First-principles data

Crystal; Space group; Theory; Mean first-shell distance ⟨R⟩ for the Mn site [angstrom]
Cl₂Mn₃Na₂P₂; C2/c; DFT (PBEsol); 2.447